Calculated properties

Crystal, Case, Method, Remark, "Binding energy of occupied level 1 counted down from the HOMO, degenerate levels counted once [eV]", "Binding energy of occupied level 2 counted down from the HOMO, degenerate levels counted once [eV]", "Binding energy of occupied level 3 counted down from the HOMO, degenerate levels counted once [eV]", "Binding energy of occupied level 4 counted down from the HOMO, degenerate levels counted once [eV]", "Binding energy of occupied level 5 counted down from the HOMO, degenerate levels counted once [eV]", "Binding energy of occupied level 6 counted down from the HOMO, degenerate levels counted once [eV]"
gaseous Ir(N2), name: (dinitrogen)iridium, G0W0@ωB97X-D3(BJ)//ωB97X-D3(BJ), not checked against measurements, 7.8, 8.4, 8.6, 8.8, 9.3, 15.7
gaseous LaCl2(NEtMe), name: dichloro(ethylmethylamido)lanthanum, G0W0@ωB97X-D3(BJ)//ωB97X-D3(BJ), not checked against measurements, 8.6, 10.4, 10.9, 11.1, 11.2, 11.3
gaseous SiCl2I2, name: dichlorodiiodosilane, G0W0@ωB97X-D3(BJ)//ωB97X-D3(BJ), -, 10.0, 10.2, 10.5, 10.8, 11.5, 12.3
gaseous Ni(PF3)2, name: bis(trifluorophosphine)nickel, G0W0@ωB97X-D3(BJ)//ωB97X-D3(BJ), not checked against measurements, 8.1, 8.2, 8.3, 8.6, 12.7, 13.9
gaseous Nb(O)Me, name: methyloxoniobium, G0W0@ωB97X-D3(BJ)//ωB97X-D3(BJ), not checked against measurements, 7.4, 7.7, 9.9, 12.0, 12.2, 13.7
gaseous Te(iPr), name: isopropyltellurium, G0W0@ωB97X-D3(BJ)//ωB97X-D3(BJ), not checked against measurements; a structure keeps a stray imaginary mode, 7.8, 8.2, 9.2, 10.2, 10.4, 12.7
gaseous Si(OEt)4, name: tetraethoxysilane (TEOS), G0W0@ωB97X-D3(BJ)//ωB97X-D3(BJ), -, 10.4, 10.9, 11.4, 11.7, 13.1, 13.6
gaseous GaMe(OAc), name: (acetato)(methyl)gallium, G0W0@ωB97X-D3(BJ)//ωB97X-D3(BJ), not checked against measurements, 7.7, 10.6, 11.1, 11.3, 11.5, 13.4